When the Fr₂Te₃ (110) surface (#36) (d_slab = 13.9 Å) is calculated with r2SCAN, the surface energy is 0.14 J/m^2.

When the Mg₄HfAg₅ (101) surface (#123) (d_slab = 12.5 Å) is calculated with PBEsol, the surface energy is 1.32 J/m^2.

We ran PET-OMat-S (machine-learned potential) on the (110) surface of Hf3Te (I-4) (7.9 Å film) and found that its surface energy is 0.96 J/m^2.

When the dhcp iron(I) hydride (112̄0) surface (d_slab = 5.2 Å) is calculated with HISS (remark: doubtful: it includes the strain energy of another functional's geometry), the surface energy is 0.88 J/m^2.

When the Ti₄C₂PSe (112̄0) surface (#187) (d_slab = 4.8 Å) is calculated with r2SCAN, the surface energy is 2.20 J/m^2.

When the barium polonide (110) surface (#225) (d_slab = 10.0 Å) is calculated with SCAN+rVV10 (remark: doubtful: it includes the strain energy of another functional's geometry), the surface energy is 0.59 J/m^2.

We ran PET-MAD-S 1.6 (machine-learned potential) on the Hf₂ZrC₂N (112̄0) surface (#164) (d_slab = 9.8 Å) and found that its surface energy is 3.45 J/m^2.

When the K₂HgGeSe₄ (100) surface (#121) (d_slab = 15.9 Å) is calculated with HISS (remark: doubtful: it includes the strain energy of another functional's geometry), the surface energy is 0.19 J/m^2.

We ran optB86b-vdW on the Ti₃Co₂Cu (110) surface (#123) (d_slab = 8.3 Å) (remark: doubtful: it includes the strain energy of another functional's geometry) and found that its surface energy is 2.01 J/m^2.

When the Ti₄NbN₄ (100) surface (#87) (d_slab = 10.0 Å) is calculated with HSE06 (remark: doubtful: it includes the strain energy of another functional's geometry), the surface energy is 2.40 J/m^2.

We ran rev-vdW-DF2 on the Y₆SiTe₃S₂ (010) surface (#12) (d_slab = 12.2 Å) (remark: doubtful: it includes the strain energy of another functional's geometry) and found that its surface energy is 1.02 J/m^2.

When the (11-20) surface of HgZn3S3Te (P3m1) (4.0 Å film) is calculated with PBEsol, the surface energy is 0.22 J/m^2.

When the (100) surface of DyFe4Si2 (P42/mnm) (3.5 Å film) is calculated with SevenNet-0 (machine-learned potential), the surface energy is 2.22 J/m^2.

When the SrRuGa (101) surface (#129) (d_slab = 15.1 Å) is calculated with r2SCAN, the surface energy is 1.07 J/m^2.

We ran vdW-DF3-opt1 on the TaNi₅ (100) surface (#65) (d_slab = 5.4 Å) (remark: doubtful: it includes the strain energy of another functional's geometry) and found that its surface energy is 2.87 J/m^2.

When the Mg₂Ag₂In (100) surface (#127) (d_slab = 3.8 Å) is calculated with HISS (remark: doubtful: it includes the strain energy of another functional's geometry), the surface energy is 0.82 J/m^2.

We ran PBEsol on the Pd₆ZnSi (100) surface (#139) (d_slab = 8.1 Å) and found that its surface energy is 1.58 J/m^2.

We ran r2SCAN on the (10-11) surface of Sc6TaO12 (R-3) (11.8 Å film) (remark: doubtful: the cells may differ in a second way, such as a distortion that only some of them made, so their differences needn't come from the stated change) and found that its surface energy is 1.34 J/m^2.

When the ordered In₀.₈Ga₀.₂P₀.₄As₀.₆ (100) surface (#5) (d_slab = 18.7 Å) is calculated with r²SCAN+D3(BJ)-ATM, the surface energy is 1.05 J/m^2.

We ran PET-OMat-S (machine-learned potential) on the TaNb₂Mn₃ (110) surface (#123) (d_slab = 6.4 Å) and found that its surface energy is 2.53 J/m^2.

We ran AM05 on the HgGa₄As₄S (112̄0) surface (#160) (d_slab = 4.0 Å) (remark: doubtful: it includes the strain energy of another functional's geometry) and found that its surface energy is 0.43 J/m^2.

We ran HSE06 on the MgYNiCu (110) surface (#216) (d_slab = 6.9 Å) (remark: doubtful: it includes the strain energy of another functional's geometry) and found that its surface energy is 1.07 J/m^2.

We ran HSE06 on the Zr₂Fe₃Si (101̄0) surface (#194) (d_slab = 12.8 Å) (remark: doubtful: it includes the strain energy of another functional's geometry) and found that its surface energy is 2.08 J/m^2.

We ran HSE06 on the calcium dioxide (100) surface (#33) (d_slab = 10.5 Å) and found that its surface energy is 1.20 J/m^2.